| Formula | Symmetry | Theory | Result |
|---|---|---|---|
| Cs$_2$TeSe$_3$ | Cm | HSE06 | calculated least direct gap 2.79 eV |
| PbFCl-type YOCl | - | HSE06 | calculated least direct gap 6.58 eV; density 4.60 g/cm³; energy above competing phases 40 meV/atom |
| Cs$_2$B$_{12}$Br$_{12}$ | R$\bar{3}$ | HSE06 | calculated least direct gap 3.90 eV |
| Cs2TaO3F | I4mm | HSE06 | calculated least direct gap 4.55 eV; calculated band gap with spin-orbit coupling 3.69 eV |
| HfSeS | P3m1 | HSE06 | calculated least direct gap 2.45 eV |
| KNbO3 | Pm-3m | HSE06 | calculated least direct gap 3.54 eV |
| Rb$_2$UO$_4$ | I4/mmm | HSE06 | calculated least direct gap 3.96 eV |
| NaLi$_2$CaF$_5$ | P4/mmm | r²SCAN | calculated least direct gap 7.40 eV |